Simulation summary

| Crystal | Space group | Case | Theory | Remark | Result |
|---|---|---|---|---|---|
| KTcH2F8 | No. 2 | - | r2SCAN+rVV10 | - | E_exf 14.7 meV/Å²; exfoliation energy E_exf 43 meV atom⁻¹; rigid-layer exfoliation energy 32.7 meV/Å²; monolayer IP 7.58 eV |
| chalcopyrite MgSiP2 | - | Si vacancy (V_Si), in the growth environment that most promotes this defect | r2SCAN with HSE06 band edges | - | E_f(q = +3, EF = E_VBM) 1.25 eV; E_f(q = +2, EF = E_VBM) 0.87 eV; E_f(q = +1, EF = E_VBM) 1.68 eV; E_f(q = 0, EF = E_VBM) 2.66 eV; E_f(q = -1, EF = E_VBM) 4.84 eV; E_f(q = -2, EF = E_VBM) 6.81 eV |
| MgSn(BO3)2 | R-3 | N on O's site, in the growth that favours it most | r2SCAN with HSE06 band edges | - | defect formation energy at mid-gap 2.84 eV |
| InGaAs2 | - | O migration by the interstitial mechanism, ordered zinc-blende, charge 0 | HSE | - | hopping barrier within the (0 0 1) plane 1.67 eV |
| fluorite-type AuIn2 | - | neutral In vacancy (V_In), at the In-rich extreme | r²SCAN | - | formation energy 0.94 eV |
| NbS3-I | No. 2 | As-on-S substitution (As_S), Wyckoff site 2i, x = 0.04, y = 0.13, z = 0.84 | DD-RSH-CAM | - | trap level Et − Ev (+1/0) 0.51 eV; trap depth Ec − Et (+1/0) 0.60 eV; trap level Et − Ev (0/-1) 0.98 eV; trap depth Ec − Et (0/-1) 0.13 eV |
| ordered Sn0.5Ge0.5O2 | No. 109 | - | r²SCAN | - | volume 10.7 Å³ per atom |
| YbZn2As2 | No. 164 | (10-10) slab, outermost layer a half-occupied layer of ZnAs, subsurface ZnAs and, on the other side, outermost layer a half-occupied layer of ZnAs, subsurface Yb | r²SCAN | - | avg. surface energy γs 1.12 J/m2; average isotropic surface stress (positive = tensile) 0.7 N/m |
| BaCa2Si3O9 | No. 2 | H interstitial (H_i), in the growth environment that most promotes this defect | r2SCAN with HSE06 band edges | - | defect formation energy at mid-gap 1.46 eV |
| L12 Fe3Al | Pm-3m | (100) surface, ending in 2 Fe over FeAl | r²SCAN | - | electron work function 4.61 eV |
| Y6SeO12 | No. 148 | Mg-on-Y substitution (Mg_Y) | r2SCAN with HSE06 band edges | further charges may be stable | trap level Et − Ev (+1/-1) 1.16 eV; trap depth Ec − Et (+1/-1) 2.75 eV |
| MgBeSn2P4 | No. 82 | (112) slab, outermost layer P (out of 3 P), subsurface P, from the bulk band edges | r²SCAN | - | ionisation energy 5.50 eV |
| Sr2PtIrO6 | No. 12 | (100) slab, outermost layer Sr, subsurface O | r²SCAN | The ionisation energy lies outside the usual range, so it may be wrong | shift of the outer Sr atoms toward the vacuum, relative to the slab midplane -0.49 Å |
| 3R-MoSe2 | R3m | interstitial Mo, in the growth that favours it most | r2SCAN+rVV10 with HSE06 band edges | - | E_f(q = +4, EF = E_VBM) 3.27 eV; E_f(q = +3, EF = E_VBM) 2.42 eV; E_f(q = +2, EF = E_VBM) 2.52 eV; E_f(q = +1, EF = E_VBM) 2.83 eV; E_f(q = 0, EF = E_VBM) 3.76 eV; E_f(q = -1, EF = E_VBM) 5.21 eV |
| YAlCO | P63mc | (11-20) surface, ending in YAlCO over YAlCO, from the bulk band edges | r²SCAN | - | EA 1.95 eV |
| Si | - | B–Cu defect pair (B_Si–Cu_i) | HSE | - | total magnetic moment in charge state 0 0 μB |